With r²SCAN+SOC, we obtain for MgAgZn2Se4 (space group I-42m) a DOS within ~0.4 eV of E_F of 0.500 states/eV per atom.

Calculations on CoNi3Cu2Al6 intermetallic (space group P4mm) with r²SCAN+rVV10 (remark: doubtful: it includes the strain energy of another functional's geometry) yield a heat of formation of -0.5 eV/atom.

With DFT-HSE06, we obtain for the (100) surface of Zr2Ni2Au (space group P4/mbm) (10.4 Å film) a DOS within ~0.2 eV of E_F of 0.466 states/eV per atom.

With DFT-r2SCAN, we obtain for a neutral Sc-on-In antisite in Sc3InAl2N6 (space group Pmmm) (48-atom cell, from the pure elements) a defect formation energy of -4.8 eV.

Calculations on a neutral carbon-on-nitrogen antisite defect (C_{N}) (site 3 of 3) in Hf4Zr2CN5 (space group C2/m) (36-atom cell) with HSEsol yield a DOS within ~0.4 eV of E_F of 0.229 states/eV per atom.

With DFT-HSE06, we obtain for a neutral P vacancy (site 3 of 4) in In3Al3P4Sb2 (space group P1) (48-atom cell) a calculated largest energy gap near the Fermi level of 0.414 eV and a calculated energy gap between occupied and unoccupied states of 0.000 eV.

With DFT-r2SCAN, we obtain for a neutral magnesium interstitial (Mg_{i}) in MgV2O6 (magnesium vanadium oxide) (space group C2/m) (27-atom cell) a total spin magnetic moment of the cell of 2 μ_B.

Calculations on SrIn2N2 (strontium indium nitride) (space group P63/mmc) with DFT-PBEsol yield a Θ_D (elastic) of 384.7 K.

Calculations on the (1 0 0) facet of Nb2TiMoC4 (niobium titanium molybdenum carbide) (space group I-4m2) (11.0 Å film) with SOGGA yield a DOS within ~0.2 eV of E_F of 0.425 states/eV per atom.

Calculations on La4Ni6Pt2SiGe7 (space group I-42m) with HISS yield a DOS within ~0.4 eV of E_F of 0.403 states/eV per atom and an alloy formation enthalpy from the P-4m2 parent compounds La2Ni3PtGe4 and La2Ni3PtSi4 of 1.921 meV per atom.

With DD-RSH-CAM, we obtain for a neutral sodium vacancy defect (Vac_{Na}) (14-fold site) in Na5CuO2Te (space group P4/mmm) (36-atom cell) a total spin magnetic moment of the cell of 1 μ_B.

Calculations on Mg2Au2Ag3 intermetallic (space group C2/m) with EAM (force field) yield a lowest optical-branch frequency at the BZ center (negative for an imaginary mode) of 62.17 cm^-1.

With r²SCAN+rVV10, we obtain for A15 Nb3Al (space group Pm-3n) a DOS within ~0.4 eV of E_F of 1.195 states/eV per atom.

With TASK, we obtain for the (001) surface of BaSnF6 (space group Fm-3m) (4.5 Å film) an E_vac − E_CBM of 0.9 eV.

Calculations on Fe5AlSi4 (iron aluminum silicide) (space group P4/mmm) with DFT (LDA) (remark: doubtful: it includes the strain energy of another functional's geometry) yield a heat of formation of -0.7 eV/atom.

With DFT-HSE06, we obtain for a barium-for-lanthanum substitution (Ba_{La}) in Th3P4-type La3Se4 (1 in 12) a DOS within ~0.4 eV of E_F of 0.506 states/eV per atom.

With PET-OMat-S (machine-learned potential), we obtain for Ag8In (space group I4/mmm) a volume of 18 Å3/atom.

Calculations on the (0 1 0) facet of Ag3AuS2 (silver gold sulfide) (space group Ibam) (19.0 Å film) with r²SCAN+D3(BJ)-ATM yield an E_vac − E_CBM of 3.6 eV.

With DFT-r2SCAN, we obtain for TiCu3Ag5 intermetallic (space group Imm2) an average distance from Ag to its 12 nearest neighbors of 2.807 Å.

Calculations on MnCr2GeS6 (space group R3) with DFT-r2SCAN yield a unit cell dimension a of 6.129 Å and a unit cell dimension c of 16.57 Å.

Calculations on Al substituting for Co in CuCoSnS4 (space group Imma) (1 in 4) with DFT-r2SCAN yield an energy of substitution of -2.0 eV.

Calculations on BaPdSe2 (space group Cmcm) with DFT-r2SCAN yield a volume of 29 Å3/atom.

With DFT-HSE06, we obtain for a (11-20) surface slab of SrAlSiH (about 8 Å thick, with Br for the outermost H) a calculated direct gap E_g,dir of 1.421 eV.

Calculations on the (10-10) facet of CaMgAl intermetallic (space group P-62m) (13.5 Å film) with DFT-HSE06 (remark: doubtful: it includes the strain energy of another functional's geometry) yield a surface energy of 0.9 J/m^2.

Calculations on a (100) surface slab of TlCu3Se2 (thallium copper selenide) (about 14 Å thick, with Te for the outermost Se) with DFT-HSE06 yield a calculated bandgap energy of 0.0 eV.

Calculations on the (11-20) surface of CdHg2Zn2S5 (space group R3m) (8.0 Å film) with DFT-HSE06 yield a mean nearest-neighbour distance of 2.384 Å, a separation of the film's two opposite outermost atomic planes of 6.821 Å and a closest atom–atom distance of 2.251 Å.

Calculations on the (1 1 0) facet of Cs2RbScF6 (cesium rubidium scandium fluoride) (space group Fm-3m) (13.2 Å film) with HISS+SOC yield a calculated bandgap energy of 8.2 eV.

With r²SCAN+D3(BJ), we obtain for the (1 0 0) facet of ordered CdS0.4Se0.6 (space group I-4m2) (8.5 Å film) a calculated bandgap energy of 1.8 eV.

With optPBE-vdW, we obtain for the (101) surface of Sr4IrAu (space group P4/mmm) (16.9 Å film) a DOS within ~0.2 eV of E_F of 0.426 states/eV per atom.

With MACE-MPA-0 (machine-learned potential), we obtain for the (010) surface of LiPrO2 (space group P21/c) (6.0 Å film) a surface energy of 1.0 J/m^2.

With HSE12s, we obtain for the (11-20) facet of CaAuAs (calcium gold arsenide) (space group P-6m2) (6.5 Å film) (remark: doubtful: it includes the strain energy of another functional's geometry) a surface energy of 0.8 J/m^2.

Calculations on the (1 0 0) facet of CaRhGa3 intermetallic (space group I4mm) (8.4 Å film) with r²SCAN+rVV10 yield a DOS within ~0.2 eV of E_F of 0.514 states/eV per atom.